r²SCAN on r²SCAN+rVV10 geometries gives a surface Ni atom (bonded to 4 Si, and to N of the adsorbate; 0.3 Å above the adsorbate-free surface's top heavy atom) beside reacted Ta(NMe2)5 (split into C8H24N4Ta (on Ni and Si) and C2H6N (on Ni and Si)) on bare Pnma-NiSi(010) (shortest cell edge along b) (at a coverage of 0.44/nm²) (remark: the thin slab distorts; the surface is metastable, as it has a lower form; other products may be lower) a Bader charge of Ni (ground state) of -0.46 e and a Bader charge of Ni (with the core hole, counting its charge) of -0.06 e.
r²SCAN gives an extra Ni atom in densified amorphous SiO₂ (charge +1 e, most stable site in each amorphous cell, cell-averaged) (remark: the glass is a bond-switching model) a Bader charge of Ni of 0.76 e and a net spin moment of 1 μB.
r²SCAN predicts that interstitial Ni in amorphous Ni₅₀Ta₅₀ (inserted into the largest voids, then relaxed, average over sites) (remark: a learned potential made the glass) has a Bader charge of Ni (at rest) of -0.80 e, a Bader volume of Ni (at rest) of 12.9 Å³, a magnetic moment of Ni (at rest) of 0 μB and a distance from Ni to its nearest atom (at rest) of 2.33 Å.
r²SCAN predicts that one Ni interstitial in FSG (SiOF) with 7% F (q = 0, mean over supercells) (remark: the glass is a bond-switching model) has a Bader charge of Ni (at the start of migration) of 0.15 e, a net spin moment (at the start of migration) of 0.0 μB, a distance from Ni to its nearest atom (at the start of migration) of 1.83 Å and a strain energy of the glass (at the start of migration) of 1.60 eV.
r²SCAN gives an extra Ni atom in amorphous Si2N2O (charge -1, mean over cells' lowest sites) (remark: a learned potential made the glass; the guest binds to a flaw of the glass in some cells) a Bader charge of Ni of 0.31 e and a net spin moment of 1 μB.
r²SCAN predicts that Ni migration by the vacancy mechanism in Pd2Si (P-62m) (on Pd's site, paired with a vacancy of Pd) has a Bader charge of Ni (at the transition state) of -0.04 e, a magnetic moment of Ni (at the transition state) of 0 μB, a relaxation volume (at the transition state) of -0.9 Å³, a shortest Ni-Si distance (at the transition state) of 2.35 Å and a shortest Ni-Pd distance (at the transition state) of 2.67 Å.
r²SCAN gives interstitial Ni in low-density vitreous SiO₂ (q = 0, mean over supercells) (remark: the glass is a bond-switching model) a Bader charge of Ni (at the transition state of migration) of 0.12 e, a net spin moment (at the transition state of migration) of 0.0 μB, a distance from Ni to its nearest atom (at the transition state of migration) of 1.83 Å and a strain energy of the glass (at the transition state of migration) of 1.83 eV.
r²SCAN gives cleavage through a sheet of Ni on Rh sites in the (111) plane of Rh (Fm-3m) (4.0 Ni per nm² or 1 per 4 primitive cells of the plane, neutral cell, cut between atomic planes 2.19 Å apart, with Ni in the crystal before cleaving) (remark: r2SCAN probably overstates the clean faces' magnetism) a Bader charge of Ni of 0.30 e, a shortest Ni-Rh distance of 2.663 Å, a magnetic moment of Ni of 1.11 μB and an expansion normal to the sheet of -0.02 Å.
r²SCAN on r²SCAN+rVV10 geometries gives a Ni atom (in HNiS; bonded to S, and to 2 O of the surface) of the adsorbed product of the step O-Ni(C5H5)* + H2S → O-Ni(SH)* + CpH (earlier: NiCp2 binds at O-H and loses Cp as CpH) on α-cristobalite SiO2(101) with 4.9 single silanols per nm² (coverage 0.61 per nm²) (remark: the product may have lower forms) a Bader charge of Ni (ground state) of 1.01 e and a local spin moment of Ni (ground state) of 1.57 μB.